r2SCAN+rVV10 with HSE06 band edges run on AlN (11-20) [P6_3mc] covered by SiGe (110) [F-43m] finished: valence-band offset (SiGe minus AlN) = 3.22 eV, conduction-band offset (SiGe minus AlN) = -1.41 eV
HSE06 + spin-orbit coupling run on junction between AlAs1−xSbx (x = 0.5) and InxAl1−xAs (x = 0.625) grown on InP(110) finished: conduction-band offset (In0.625Al0.375As minus AlAs0.5Sb0.5) = -0.506 eV, valence-band offset (AlAs0.5Sb0.5 minus In0.625Al0.375As) = 0.147 eV, theoretical band gap E_g of AlAs0.5Sb0.5 = 1.52 eV, theoretical band gap E_g of In0.625Al0.375As = 1.16 eV
r2SCAN+rVV10 run on P-31c Ti3O(0001) on Pm-3m ScPt(110) finished: work of separation = 3.39 J m⁻², minimum distance across the interface d_min = 2.51 Å, contact potential difference = 0.986 eV
r2SCAN+rVV10 with HSE06 band edges run on P-3m1 AgScSe2(10-14) on Amm2 SrNb6O16(010) finished: valence-band offset (AgScSe2 minus SrNb6O16) = 2.94 eV, conduction-band offset (AgScSe2 minus SrNb6O16) = 1.15 eV
r2SCAN+rVV10 with HSE06 band edges run on AlN (11-20) [P6_3mc] covered by AlP (110) [F-43m] finished: valence-band offset (AlP minus AlN) = 1.48 eV, conduction-band offset (AlP minus AlN) = -1.90 eV
r2SCAN+rVV10 run on film of CuInS2 (110) [I-42d] on CdTe (110) [F-43m] finished: work of separation = 0.393 J m⁻², minimum distance across the interface d_min = 2.61 Å, interface dipole = 0.501 eV
r2SCAN+rVV10 run on MgMn2O4 (I41/amd) finished: volumetric mass density = 4.37 g/cm3, E_hull (compound itself excluded from the hull) = -2 meV atom⁻¹, cohesion energy = 5.28 eV/atom
r2SCAN+rVV10 run on film of WC (10-10) [P-6m2] on InAs (110) [F-43m] finished: minimum distance across the interface d_min = 1.98 Å, interface dipole = 1.03 eV
r2SCAN run on M-yttrium niobate finished: formation energy per atom = -3.46 eV/atom
r2SCAN+rVV10 run on film of BeO (10-10) [P6_3mc] on TiO2 (110) [P4_2/mnm], lattice match 2 finished: work of separation = 0.354 J m⁻², minimum distance across the interface d_min = 1.87 Å, interface dipole = 1.04 eV
r2SCAN+rVV10 run on LaOBr (001) covered by Cu (111) (remark: this method failed a lab check: a work of adhesion's change between two substrates) finished: work of separation = 0.420 J m⁻², adhesion work (no more than twice the surface energy of the metal) = 0.417 J m⁻², equilibrium contact angle = 141 degrees
r2SCAN+rVV10 run on Im-3m Nb(110) on R-3c TeO3(11-20) (remark: this method failed a lab check: work of separation) finished: work of separation = 6.52 J m⁻²
r2SCAN+rVV10 run on film of ZnO (10-10) [P6_3mc] on ScN (100) [Fm-3m] finished: work of separation = 1.42 J m⁻², minimum distance across the interface d_min = 2.09 Å, interface dipole = 1.29 eV
r2SCAN+rVV10 run on Fm-3m Al(111) on P63/mmc LiNbO2(0001) (remark: this method failed a lab check: work of separation) finished: work of separation = 0.727 J m⁻²
r2SCAN+rVV10 with HSE06 band edges run on CuZn(110) on Y2SiO5(001) (X2 oxyorthosilicate structure) finished: n-type barrier height = 2.84 eV
r2SCAN+rVV10 run on Pnnm RuSb2(110) on Pnma LaGaO3(100) finished: work of separation = 0.640 J m⁻², minimum distance across the interface d_min = 2.13 Å, interface dipole = 0.444 eV